First-principles data

r2SCAN+rVV10 gives the 119Sn Mössbauer spectrum of In3SnI5 [P21/c] an isomer shift against CaSnO3 or SnO2 (Sn) of 3.90 mm/s, a quadrupole splitting (Sn) of 0.17 mm/s, a field gradient Vzz (Sn) of -1.84 ×10²¹ V/m² and a field gradient's asymmetry (Sn) of 0.97.
r2SCAN meta-GGA predicts that the 119Sn Mössbauer spectrum of ZrRhSn [P-62c] has an isomer shift against CaSnO3 or SnO2 (Sn) of 1.53 mm/s, a quadrupole splitting (Sn) of 0.57 mm/s, a field gradient Vzz (Sn) of -6.19 ×10²¹ V/m² and a field gradient's asymmetry (Sn) of 0.85.
r2SCAN+rVV10 gives Sn-119 Moessbauer spectrometry of K<sub>3</sub>Na<sub>3</sub>SnI<sub>8</sub> [R-3m, rhombohedral] an isomer shift against CaSnO3 or SnO2 (Sn) of 4.07 mm/s, a quadrupole splitting (Sn) of -0.04 mm/s, a field gradient Vzz (Sn) of 0.46 ×10²¹ V/m² and a field gradient's asymmetry (Sn) of 0.00.
r2SCAN meta-GGA predicts that the 119Sn Mössbauer spectrum of Li2AgSnF8 [Cmmm] has an isomer shift against CaSnO3 or SnO2 (Sn) of -0.28 mm/s, a quadrupole splitting (Sn) of 0.59 mm/s, a field gradient Vzz (Sn) of -6.52 ×10²¹ V/m² and a field gradient's asymmetry (Sn) of 0.73.
r2SCAN meta-GGA gives the 119Sn Mössbauer spectrum of Ag8SnSe6 [Pmn21] an isomer shift against CaSnO3 or SnO2 (Sn) of 1.62 mm/s, a quadrupole splitting (Sn) of -0.25 mm/s, a field gradient Vzz (Sn) of 2.96 ×10²¹ V/m² and a field gradient's asymmetry (Sn) of 0.03.
r2SCAN meta-GGA gives the 119Sn Mössbauer spectrum of BaSc2Sn2O [P4/mmm] an isomer shift against CaSnO3 or SnO2 (Sn) of 1.88 mm/s, a quadrupole splitting (Sn) of -1.77 mm/s, a field gradient Vzz (Sn) of 21.4 ×10²¹ V/m² and a field gradient's asymmetry (Sn) of 0.00.
r2SCAN meta-GGA gives Sn-119 Moessbauer spectrometry of Ti<sub>3</sub>NbSn<sub>2</sub> [P-3m1, trigonal] an isomer shift against CaSnO3 or SnO2 (Sn) of 1.58 mm/s, a quadrupole splitting (Sn) of -0.31 mm/s, a field gradient Vzz (Sn) of 3.79 ×10²¹ V/m² and a field gradient's asymmetry (Sn) of 0.00.
r2SCAN+rVV10 gives the 119Sn Mössbauer spectrum of La7SnCl12 [R-3] an isomer shift against CaSnO3 or SnO2 (Sn) of 1.87 mm/s, a quadrupole splitting (Sn) of -0.43 mm/s, a field gradient Vzz (Sn) of 5.15 ×10²¹ V/m² and a field gradient's asymmetry (Sn) of 0.00.
r2SCAN meta-GGA predicts that Sn-119 Moessbauer spectrometry of SnTaV<sub>3</sub>O<sub>12</sub> [R3c, rhombohedral] has an isomer shift against CaSnO3 or SnO2 (Sn) of -0.16 mm/s, a quadrupole splitting (Sn) of -0.05 mm/s, a field gradient Vzz (Sn) of 0.62 ×10²¹ V/m² and a field gradient's asymmetry (Sn) of 0.00.
r2SCAN meta-GGA gives Sn-119 Moessbauer spectrometry of TaSn<sub>2</sub> [I4/mcm, tetragonal] an isomer shift against CaSnO3 or SnO2 (Sn) of 2.02 mm/s, a quadrupole splitting (Sn) of 2.05 mm/s, a field gradient Vzz (Sn) of -24.4 ×10²¹ V/m² and a field gradient's asymmetry (Sn) of 0.28.
r2SCAN meta-GGA gives Sn-119 Moessbauer spectrometry of TiIr<sub>4</sub>Zn<sub>2</sub>Sn [P4/mmm, tetragonal] an isomer shift against CaSnO3 or SnO2 (Sn) of 1.05 mm/s, a quadrupole splitting (Sn) of 0.23 mm/s, a field gradient Vzz (Sn) of -2.76 ×10²¹ V/m² and a field gradient's asymmetry (Sn) of 0.00.
r2SCAN meta-GGA predicts that Sn-119 Moessbauer spectrometry of Mn<sub>3</sub>Cr<sub>2</sub>Sn(PO<sub>4</sub>)<sub>6</sub> [P1, triclinic] has an isomer shift against CaSnO3 or SnO2 (Sn) of -0.15 mm/s, a quadrupole splitting (Sn) of -0.31 mm/s, a field gradient Vzz (Sn) of 3.65 ×10²¹ V/m² and a field gradient's asymmetry (Sn) of 0.28.
r2SCAN meta-GGA gives Sn-119 Moessbauer spectrometry of CaPtSn [P-62m, hexagonal] an isomer shift against CaSnO3 or SnO2 (Sn) of 1.81 mm/s, a quadrupole splitting (Sn) of -0.53 mm/s, a field gradient Vzz (Sn) of 6.19 ×10²¹ V/m² and a field gradient's asymmetry (Sn) of 0.40.
r2SCAN+rVV10 predicts that Sn-119 Moessbauer spectrometry of Sr<sub>2</sub>SnBiP [P2<sub>1</sub>/m, monoclinic] has an isomer shift against CaSnO3 or SnO2 (Sn) of 2.17 mm/s, a quadrupole splitting (Sn) of 1.00 mm/s, a field gradient Vzz (Sn) of -12.0 ×10²¹ V/m² and a field gradient's asymmetry (Sn) of 0.15.
r2SCAN+rVV10 predicts that Sn-119 Moessbauer spectrometry of C<sub>10</sub>H<sub>26</sub>O<sub>6</sub>P<sub>2</sub>Sn [P-1, triclinic] has an isomer shift against CaSnO3 or SnO2 (Sn) of 1.42 mm/s, a quadrupole splitting (Sn) of 4.72 mm/s, a field gradient Vzz (Sn) of -57.0 ×10²¹ V/m² and a field gradient's asymmetry (Sn) of 0.03.
r2SCAN meta-GGA predicts that Sn-119 Moessbauer spectrometry of Pr<sub>2</sub>Ni<sub>2</sub>Sn [Immm, orthorhombic] has an isomer shift against CaSnO3 or SnO2 (Sn) of 1.63 mm/s, a quadrupole splitting (Sn) of 0.32 mm/s, a field gradient Vzz (Sn) of -3.70 ×10²¹ V/m² and a field gradient's asymmetry (Sn) of 0.46.
r2SCAN meta-GGA predicts that Sn-119 Moessbauer spectrometry of Sc<sub>6</sub>NiSn<sub>2</sub> [P-62m, hexagonal] has an isomer shift against CaSnO3 or SnO2 (Sn) of 1.81 mm/s, a quadrupole splitting (Sn) of -1.35 mm/s, a field gradient Vzz (Sn) of 16.3 ×10²¹ V/m² and a field gradient's asymmetry (Sn) of 0.00.
r2SCAN meta-GGA predicts that Sn-119 Moessbauer spectrometry of Fe<sub>4</sub>SnAs<sub>12</sub> [Im-3, cubic] has an isomer shift against CaSnO3 or SnO2 (Sn) of 3.45 mm/s and a quadrupole splitting (Sn) of 0.00 mm/s.
r2SCAN meta-GGA predicts that Sn-119 Moessbauer spectrometry of Ti<sub>4</sub>SnP<sub>2</sub>S [P-6m2, hexagonal] has an isomer shift against CaSnO3 or SnO2 (Sn) of 2.05 mm/s, a quadrupole splitting (Sn) of 1.91 mm/s, a field gradient Vzz (Sn) of -23.0 ×10²¹ V/m² and a field gradient's asymmetry (Sn) of 0.00.
r2SCAN meta-GGA gives the 119Sn Mössbauer spectrum of Cu6Fe2SnS8 [P-4m2] an isomer shift against CaSnO3 or SnO2 (Sn) of 1.59 mm/s, a quadrupole splitting (Sn) of 0.01 mm/s, a field gradient Vzz (Sn) of -0.071 ×10²¹ V/m² and a field gradient's asymmetry (Sn) of 0.00.
r2SCAN meta-GGA gives the 119Sn Mössbauer spectrum of Tl2MnSnF6 [R-3] an isomer shift against CaSnO3 or SnO2 (Sn) of 4.44 mm/s, a quadrupole splitting (Sn) of -0.26 mm/s, a field gradient Vzz (Sn) of 3.13 ×10²¹ V/m² and a field gradient's asymmetry (Sn) of 0.04.
r2SCAN+rVV10 gives the 119Sn Mössbauer spectrum of Y8SnAs3Te4 [R-3m] an isomer shift against CaSnO3 or SnO2 (Sn) of 1.88 mm/s, a quadrupole splitting (Sn) of -0.12 mm/s, a field gradient Vzz (Sn) of 1.41 ×10²¹ V/m² and a field gradient's asymmetry (Sn) of 0.00.
r2SCAN meta-GGA gives Sn-119 Moessbauer spectrometry of L21 ScCo<sub>2</sub>Sn an isomer shift against CaSnO3 or SnO2 (Sn) of 1.26 mm/s, a quadrupole splitting (Sn) of 0.10 mm/s, a field gradient Vzz (Sn) of -1.21 ×10²¹ V/m² and a field gradient's asymmetry (Sn) of 0.00.
r2SCAN+rVV10 gives Sn-119 Moessbauer spectrometry of CaAgSnTe<sub>3</sub> [P2<sub>1</sub>/m, monoclinic] an isomer shift against CaSnO3 or SnO2 (Sn) of 2.97 mm/s, a quadrupole splitting (Sn) of 0.52 mm/s, a field gradient Vzz (Sn) of -6.23 ×10²¹ V/m² and a field gradient's asymmetry (Sn) of 0.24.